Calculated properties

Q: What does binary-encounter-Bethe (BEB) theory on G0W0 levels//ωB97X-D3(BJ) give for gaseous Ti(MeCp)F3 (name: trifluoro(methylcyclopentadienyl)titanium) (remark: not checked against measurements)?
A: The maximum total electron ionization cross section σ_max is 20.3 Å² and the E(σ_max) for electron-impact ionization is 88 eV.

Task: estimate the rev-vdW-DF2 result for CH3CHCH_ads → CH2CHCH_ads + H_ads on aluminum-terminated Ni2Al3(10-11).
Answer: C–H distance in the transition state, breaking bond 1.69 Å, magnitude of the imaginary vibrational wavenumber at the saddle point, slab kept rigid 988 1/cm, net adsorbate charge at the transition state from Bader analysis -2.66 e and ZPE(TS) − ZPE(reactant state) -0.19 eV

Task: estimate the optB88-vdW on rev-vdW-DF2 geometries result for an ordered monolayer of the alcohol C10H5F17O (R-OH → RO* + ½ H2, R = 1H,1H,2H,2H-perfluorodecyl) on bare Mo(110) (2.86 molecules per nm², 1 per cell) (remark: not checked against measurements).
Answer: energy change per molecule on reaction of the gas with the uncoated surface (negative if energy is released) -2.92 eV

Task: estimate the r2SCAN result for a lanthanum–vacancy defect pair (LaHf–VO) in ordered Hf0.5Zr0.5O2 (Pc) (ordered phase of the alloy, minimum-energy defect configuration at each q) (remark: not checked against measurements).
Answer: relaxation volume ΔV_rel of the -1 charge state, Fermi energy at the valence band edge 10.4 Å^3, charge-state -1 relaxation volume, Fermi level pinned to the conduction band edge 8.3 Å^3, change in formation energy per unit tensile biaxial strain in the (001) plane for charge state -1 with the Fermi level at the valence band maximum -177 meV/% and linear coefficient of E_f(ε) for uniaxial stress in the [100] direction, ε > 0 in tension, charge state -1, ε_F at the VBM -31 meV/%

Q: What does r2SCAN+rVV10 give for the reaction AsH* → As* + H* (decomposition of an adsorbed fragment; the group's H moves to a surface Si atom that is two bonds from its site) bridging the two atoms of one dimer (Si and Si) on otherwise clean Si0.5Ge0.5(001)-2×1, strained to the lattice of Si (−2.0%) (2.36 nm² cell) (remark: one random arrangement of the alloy)?
A: The new H-Si bond length in the product is 1.49 Å.

Q: What does rev-vdW-DF2//r2SCAN+rVV10 give for the ligand transfer F* + In(CH3)3 → CH3* + InF(CH3)2, which hands CH3 to a top Al atom (originally bonded to 5 F) on five-coordinate site of α-AlF3(01-12) (1.92 nm² supercell) (remark: not checked against measurements)?
A: The E_ads before reaction (negative = bound) is -1.59 eV, the reaction energy ΔE = E(separated products) − E(separated reactants) is 1.39 eV, the energy of the adsorbed products relative to the separated reactants, before desorption is -1.01 eV and the desorption energy (E_des) of the gas-phase product is 2.40 eV.

Q: What does r2SCAN on r2SCAN+rVV10 geometries give for the reaction Si-O + CH3OH → Si-OCH3 + H-O of one molecule with one Si-O bond in organosilicate glass (SiCOH) with CH2 as a quarter of its bridges (modelled as Si32C16O48H32) (at one 1.64 Å bond picked for a low product, with the attacked Si bonded to 3 O and 1 C, and the leaving O to 2 Si at an angle of 135° to the bond) (remark: barely checked against measurements; the glass is a bond-switching model; probably about 0.2 eV too low, to judge by coupled cluster on molecules)?
A: The E_TS (vs. free gas + empty glass) is 1.47 eV and the E_TS − E(lowest state of the molecule beside the bond) is 1.63 eV.

Task: estimate the PBEsol result for Zr on an interfacial Si site (coincidence interface, Si-terminated CoSi2(111) / Ta-terminated WC-type TaN(0001)) (0.86 nm² of interface per solute atom, surface cell ratio 7:12, relative rotation 10.9°, residual TaN strain -2.2% / -2.2%) (remark: not checked against measurements; an idealized interface, with no sites tried inside the TaN).
Answer: minimum segregation energy over all sites, relative to a substitutional site in bulk CoSi2 (negative if bound) -1.27 eV